{"compound": "PdPtSn2", "space_group": "P21/m", "method": "r2SCAN", "plasma frequency [eV]": 6.16, "rms Fermi velocity [×10⁵ m/s]": 9.00, "resistivity times mean free path [×10⁻¹⁶ Ω m²]": 12.3, "lowest plasma frequency [eV]": 5.52, "highest plasma frequency [eV]": 6.67, "resistivity times mean free path along best axis [×10⁻¹⁶ Ω m²]": 10.8}